Computed values

Within HSE06, Sr2La6Cu3TiO16 (#65) is found to have a calculated least direct gap of 3.58 eV.

Ca3Cu2Zn2As4 (#164) was studied in HSE06, where its calculated least direct gap equals 0.67 eV, its calculated band gap with spin-orbit coupling equals 0.61 eV and its calculated least direct gap with spin-orbit coupling equals 0.61 eV.

Within HSE06, BaTm2S4 (Pnma) (remark: 4f levels left out) is found to have a calculated least direct gap of 2.59 eV.

BiMnIn2S6 (#2) was studied in r2SCAN, where its calculated least direct gap equals 0.54 eV and its calculated band gap with spin-orbit coupling equals 0.38 eV.

Cs2Eu(CO3)2 (R-3m) was studied in HSE06, where its calculated least direct gap equals 3.00 eV.

Within HSE06, FeAl3 (#136) is found to have a calculated least direct gap of 1.40 eV and a calculated band gap with spin-orbit coupling of 0.66 eV.

NbSe2Br2 (#12) was studied in HSE06, where its calculated least direct gap equals 1.78 eV and its calculated band gap with spin-orbit coupling equals 1.73 eV.

Within HSE06, PbSn2Se2S (Fmm2) is found to have a calculated least direct gap of 0.29 eV and a calculated band gap with spin-orbit coupling of 0.00 eV.